compound, case, functional, remark, ¹¹⁵In HFC tensor principal value closest to zero [MHz], intermediate-magnitude principal value of the ¹¹⁵In hyperfine tensor [MHz], largest-magnitude principal component of the indium-115 hyperfine interaction [MHz]
InP, "antisite indium on the phosphorus sublattice, charge -1, spin 1/2, about Cs symmetry, nucleus: In with 4 In at 2.63 to 2.79 Å, part of the defect and with the most spin", hybrid DFT (HSE06), the isotropic part lacks core polarization, 143, -273, -275